H-passivated Si(001)-(2×1) with −1.5% biaxial in-plane strain, reaction Sn (second layer) + Si (top layer) → Sn (top layer) + Si (second layer) (direct exchange between the top two layers; the two bonded atoms swap places directly, with no adatom or vacancy to help), slab model with a 2.29 nm² lateral cell | transition-state theory on HSE06-D3(BJ)//r2SCAN+rVV10 (remark: not checked against measurements) | log10 of the rate constant of crossing the barrier in s⁻¹ (400 °C): -9.6 | log10 of the rate constant of crossing the barrier in s⁻¹ (600 °C): -4.2 | log10 of the rate constant of crossing the barrier in s⁻¹ (800 °C): -0.8 | log10 of the rate constant of crossing the barrier in s⁻¹ (1000 °C): 1.5
polar orthorhombic ZrO₂ (space group 29) with cation-site Zn at 6.25% and compensating O vacancies on 3.12% of the O sublattice, 0 GPa, Zr₃₀Zn₂O₆₂ quasirandom supercell, single configuration, single domain, 1-axis on the long axis, 3-axis on the polarization vector as defined from cubic fluorite | r2SCAN (remark: not checked against measurements) | piezoelectric constant d33: -0.7 pm/V | piezoelectric constant d31: -2.8 pm/V | piezoelectric constant d32: -3.2 pm/V | piezoelectric constant d15: -1.2 pm/V | piezoelectric constant d24: 12.3 pm/V | piezoelectric constant d33,f of a clamped film (along c): -2.47 pm/V
Al(CH₃) overlayer on IrAl(110) with both Al and Ir exposed, slab area 1.02 × 10⁻¹⁴ cm² per cell | rev-vdW-DF2 (remark: not checked against measurements; the surface itself rearranges; a forced packing, past saturation) | mean formation energy per adsorbate (10.8 per nm², against Al(s), CH4(g) and H2(g)): -0.08 eV
gas-phase dissociative electron attachment e⁻ + SiH3(hfac) → SiH3⁻ + hfac, hfac: hexafluoroacetylacetonato | ωB97M-V//ωB97X-D3(BJ) (remark: not checked against measurements) | thermochemical threshold energy at 0 K: 2.73 eV
amorphous InGaZnO₄ (a-InGaZnO₄), Zn atom (bonded to 4 O and 1 H; to 5 O without the defect; 1.85 Å from the defect) at an O vacancy holding one H (charge -1; as H on metal; the missing O was bonded to 1 Ga and 2 Zn; nearest metals Zn at 1.9 Å, Ga at 2.0 Å, Zn at 2.1 Å, Ga at 2.6 Å and Zn at 2.9 Å) | r2SCAN (remark: not checked against measurements; a learned potential made the glass; metals trap two of the electrons, and in HSE06 such forms are almost never as stable as charge +1; includes a lasting rearrangement of the glass; without the cell's charged background, about 0.2 eV higher per unit of positive charge; with the core hole its sign may differ) | initial-state Zn 1s binding-energy shift (relative to its element's mean in the defect-free film): 0.68 eV | initial-state Zn 1s binding-energy shift (relative to the same atom without the defect): 0.81 eV
AlMe2(OiPr) adsorbed on fluorinated monoclinic ZrO2(-111), with 18.0 F per nm², undissociated, 0.75 molecules/nm² | r2SCAN+rVV10 (remark: the surface is metastable, as it has a lower form; a bond of the surface opens) | deformation energy of the surface: 1.73 eV | deformation energy of the adsorbate: 1.17 eV | interaction energy of the deformed adsorbate and surface: -5.03 eV | nonlocal dispersion term of the adsorption energy: -0.58 eV
Pt adatom on suspended single-layer 1H-MoS₂ with a single Re_Mo substitution | rev-vdW-DF2 on r2SCAN+rVV10 geometries (remark: not checked against measurements; the top is a crossing of two electronic states) | barrier to pass through the sheet from where it lands: 3.77 eV
isolated neutral B–Ag diatomic system, lowest electronic state found, interaction energy divided by the bare nuclear Coulomb repulsion | scalar-relativistic r2SCAN (remark: not checked against measurements) | screening function (1.5 Å apart): 0.000487 | screening function (1.6 Å apart): -0.000144 | screening function (1.8 Å apart): -0.000894